First-principles data

monoclinic HfO2 (P21/c), F on O's site next to S on O's site, charge 0, spin 1/2, on the O site with 3 Hf at a mean 2.08 Å and the O site with 3 Hf at a mean 2.08 Å, about C1 symmetry, nucleus: Hf with 7 O at 2.05 to 2.27 Å, 3.49 Å from the atom with the most spin by PBEsol on HSE06 geometries (remark: hardly checked against measurements for such a metal; this charge is never the stable one; the orbital term is left out, and may be large; the isotropic part lacks core polarization) -> ¹⁷⁷Hf isotropic hyperfine parameter a_iso 7.86 MHz, axial part (A∥ − A_iso)/2 of the ¹⁷⁷Hf hyperfine tensor -0.43 MHz